Computed values

Calculations on the GeO$_{2}$ (100) surface (space group Pnma, no. 62) (9.7 Å film) with EV93 yield an E$_{vac}$ − E$_{CBM}$ of 3.41 eV.
With DFT (r2SCAN), we obtain for Hg$_{Cu}$ in ScCuSnS$_{3}$ (space group P2$_{1}$/m, no. 11) (1 in 6) a lattice parameter a of 3.863 Å, a unit-cell parameter b of 9.895 Å, a c-axis lattice parameter of 6.707 Å, a ⟨d$_{NN}$⟩ (dopant site, 4-fold coordination) of 2.698 Å and a relative change in mean atomic volume of 2.390 %.
With rev-vdW-DF2, we obtain for the Cd$_{3}$Zn$_{3}$S$_{4}$Se$_{2}$ (100) surface (space group C2, no. 5) (18.1 Å film) a computed lowest direct bandgap of 1.414 eV.
Calculations on Se$_{Si}$ (site 2 of 2) in coesite (SiO$_{2}$) (1 in 8) with MACE-MPA-0 (machine-learned potential) yield a substitution energy of 8.43 eV.
With DFT (PBEsol), we obtain for the RuCo$_{3}$ (10$\bar{1}$0) surface (space group P$\bar{3}$m1, no. 164) (4.4 Å film) a work function of 4.92 eV.
With DFT (PBEsol), we obtain for the LaRh$_{2}$P$_{2}$ (100) surface (space group P4/nmm, no. 129) (8.3 Å film) a work function of 3.97 eV.
Calculations on Y3PtAl3Si2 (space group P-62m) with PET-OMAD-S (machine-learned potential) yield an elastic stiffness coefficient c$_{44}$ of 82.75 GPa, a polycrystalline Poisson's ratio ν (Hill average) of 0.233, a polycrystalline P-wave velocity of 5.554 km/s, a v$_{t}$ (polycrystal) of 3.276 km/s and a Debye temperature derived from elastic moduli of 405.4 K.
Calculations on MgB$_{2}$C$_{2}$ (space group Pnnm, no. 58) with DFT (r2SCAN) yield a lattice parameter a of 4.617 Å, a unit-cell parameter b of 7.201 Å and a c-axis lattice parameter of 2.765 Å.